Crystal & Space group & Case & Method & Remark & Lattice thermal conductivity at 200 K [W/(m K)] & Lattice thermal conductivity at 400 K [W/(m K)] & Lattice thermal conductivity at 600 K [W/(m K)] \\
\hline
4H-SiC & P6$_{3}$mc, #186 & barium at the silicon position ($\mathrm{Ba_{Si}}$), 4H polytype, quasicubic silicon site, -2 charge state, defect density 1 × 10²⁰ cm⁻³, without phonon-electron scattering, orientational average & PBEsol (partly with r2SCAN force constants) + T-matrix and Boltzmann transport & the same calculation in r2SCAN missed its lab check on dopants that give free carriers; the defect's scattering is probably a little low; from a small supercell, whose images affect the defect strongly & 158 & 96.3 & 72.7 \\